First-principles data

Crystal	System	Functional	Remark	Result
180° (100) domain wall of tetragonal PbTi0.833Hf0.167O3	one random arrangement of 180 sites	r2SCAN on r2SCAN+rVV10 geometries	not checked against measurements	wall energy 163 mJ/m²; mean barrier for the wall to move one step, held flat 65 mJ/m²
w-GaN with a 180° domain wall on (31-40)	an IDB* with a kink every 3½ cells, whose step moves those kinks, at -2% biaxial strain across the polar axis	r2SCAN+rVV10	not checked against measurements	wall energy 428.5 mJ/m²; barrier for the whole wall to move one step 181.9 mJ/m²; field that removes the barrier for the whole wall to move at 0 K 30 MV/cm; change in polarization across the wall 285.3 μC/cm²
180° (100) domain wall of tetragonal PbTi0.667Zr0.333O3	one random arrangement of 180 sites	PBEsol on r2SCAN+rVV10 geometries	not checked against measurements; the walls aren't all flat	wall energy 139 mJ/m²
the 180° domain wall on (110) in polar orthorhombic (Pca21) Hf0.5Zr0.5O2	with the tetragonal pattern kept and the polar layers in register, cations ordered in planes that alternate along a	r2SCAN meta-GGA	not checked against measurements	wall energy 320.8 mJ/m²; barrier for the whole wall to move one step (with oxygen staying in its cation tetrahedron) 55.6 mJ/m²; change in polarization across the wall (with oxygen staying in its cation tetrahedron) 103.9 μC/cm²
the 180° domain wall on (11-20) in wurtzite InN	the armchair inversion boundary, at +2% biaxial strain across the polar axis	DFT (PBEsol)	not checked against measurements; one structure has almost no gap	wall energy 209.8 mJ/m²; barrier for the whole wall to move one step 158.6 mJ/m²
the 180° domain wall on (10-10) in wurtzite SiC	the zigzag inversion boundary IDB*, at +4% biaxial strain across the polar axis	DFT (PBEsol)	not checked against measurements	wall energy 380.9 mJ/m²; barrier for the whole wall to move one step 778.7 mJ/m²; change in polarization across the wall 351.0 μC/cm²
the 180° domain wall on (11-20) in wurtzite Al0.667Y0.333N	the armchair inversion boundary, one random arrangement of 240 sites	LDA on r2SCAN+rVV10 geometries	not checked against measurements	wall energy 203 mJ/m²; mean barrier for the wall to move one step, held flat 163 mJ/m²
180° domain wall on (010) in polar orthorhombic (Pca21) HfO2	with the tetragonal pattern reversed and the polar layers in register, which is locally Pbca, strained across the polar axis by 0% along a and +1.5% along b	HSE06 on r2SCAN+rVV10 geometries	not checked against measurements	wall energy -4.8 mJ/m²; barrier for the whole wall to move one step (with oxygen crossing the cation plane) 283.4 mJ/m²